Simulation summary

- Ba0.5Ca0.5ZrO3/BaZrO3 heterojunction, (001) orientation, at the in-plane lattice constant of Ba0.5Ca0.5ZrO3: a dielectric-dependent hybrid + SOC (remark: this method failed a lab check: barrier for electrons) conduction band lineup (second layer measured from the first layer) -0.175 eV
- GaSb/In0.9375Al0.0625As heterojunction, (001) orientation, at the in-plane lattice constant of InAs: HSE06 + SOC conduction band lineup (second layer measured from the first layer) -0.827 eV, valence band lineup (first layer measured from the second layer) 0.611 eV, theoretical E_g(first layer) 0.610 eV, theoretical E_g(second layer) 0.394 eV
- In0.4375Ga0.5625As0.125P0.875/MgS0.75Se0.125Te0.125 on GaAs(110): HSE06 + SOC (remark: this method failed a lab check: barrier for electrons) conduction band lineup (second layer measured from the first layer) 0.396 eV
- LaSc0.75In0.25O3/PbHfO3 heterojunction, (001) orientation, at the in-plane lattice constant of NdScO3: a dielectric-dependent hybrid + SOC (remark: this method failed a lab check: barrier for electrons) conduction band lineup (second layer measured from the first layer) -2.729 eV